Simulation summary

When the band of the O-H stretch of hydrogen-bonded OH bonded to Si (one mode per cell) at the reacting site after the step O-H* + O-SiMe2(NMe2)* → (O)2SiMe2* + HNMe2 (earlier: SiMe2(NMe2)2 binds at O-H and loses NMe2 as HNMe2) on SiO₂ (amorphous, surface OH: 4.1 nm⁻²) (cell covering 1.5 square nanometres) is calculated with r²SCAN+rVV10 (remark: not checked against measurements; one small patch, and a learned potential made the glass; the product may have lower forms), the I_IR per cell (E ⊥ surface) is 3.2 km/mol.